Simulation summary

compound; space group; case; functional; remark; result
delta-TiN; -; ε_[111] = -0.8%, uniaxial; GFN1-xTB (tight binding); -; "energy difference ΔE with respect to the unstrained lattice 0.439 meV per atom; uniaxial stress σ (positive in tension) -2.187 GPa"
In2GaAl2N5; Cm; -; GGA-PBE; -; average volume per atom 12.8 A^3/atom
antifluorite Mg2Pb; -; ε_[001] = -3%, uniaxial; PET-OMat-S (machine-learned potential); without LO-TO splitting; ω_max(Γ) 210 1/cm
Pb2SnSSe2; Immm; -; GGA-PBE; -; K0 48 GPa